Within GLLB-SC, layered LiCoO₂ (-1% biaxial strain in the (11-20) plane) is found to have an electron effective mass m* of 1.77 m₀.
Within DFT-PBE, La2MnRhAl2 in P21/m is found to have a magnetization M of 0.00 μB/atom.
Within DFT-PBEsol, InAlN₂ in Pna2₁ is found to have an E_form of -0.72 eV/atom.
Tl3SbO3 in R3m was studied in DFT-PBE, where its crystallographic density Dx equals 7.892 g/cc, its mean nearest-neighbor separation equals 2.229 Å, its lattice parameter along the a axis equals 9.103 Å, its c-axis lattice parameter equals 6.886 Å and its average first-shell bond length around the O site equals 1.993 Å.
Within DFT-PBE, NiCuAl₂ in P6̄m2 (on the lattice of AgCuAl2) is found to have a density of electronic states g(E) within roughly 0.2 eV on either side of the Fermi level of 0.442 states/eV per atom, a directionally averaged bare plasma frequency of 5.856 eV, a Drude plasma frequency for light polarized in the basal plane of 5.399 eV, a Drude plasma energy ħω_p along the c axis of 6.677 eV, a bulk resistivity × MFP, directional mean of 10.70 10⁻¹⁶ Ω m² and a product of resistivity and electron mean free path in the ab plane of 10.73 10⁻¹⁶ Ω m².
GaAl₃N₄ in Cm (+1% biaxial strain in the (001) plane) was studied in DFT-r2SCAN, where its direction-averaged hole mass mh (harmonic mean) equals 0.692 m₀.
Within DFT-PBE, NaHSn₂O₅ in Cm is found to have an average first-shell bond length around the Sn site of 2.107 Å.
half-Heusler HfPtGe was studied in DFT-PBE (remark: without LO-TO splitting), where its highest optical phonon frequency at Γ equals 176 1/cm.
Within PET-MAD-S 1.6 (machine-learned potential), Cd₅Hg₃Te₈ in Cm is found to have an E_form of -0.44 eV/atom.
MnNiAsBr in P3m1 (at 16 GPa) was studied in DFT-PBEsol, where its lattice parameter along the a axis equals 3.342 Å, its c-axis lattice parameter equals 5.889 Å, its crystallographic density Dx equals 7.828 g/cc, its mean nearest-neighbor separation equals 2.368 Å, its distance from nickel to the closest atom in its first coordination shell equals 2.288 Å and its maximum first-shell Ni–neighbour separation r_max equals 2.589 Å.
TaTi₃Si₃Ge in Pm was studied in DFT-PBEsol, where its calculated electronic band gap equals 0.00 eV.
Within DFT-r2SCAN, La₃ScO₆ in Cm is found to have a crystallographic density Dx of 5.802 g/cc, a mean nearest-neighbor separation of 2.214 Å, a lattice parameter along the a axis of 13.58 Å, a unit-cell parameter b of 3.968 Å, a c-axis lattice parameter of 6.302 Å and an interaxial angle β in the conventional cell of 110.0 °.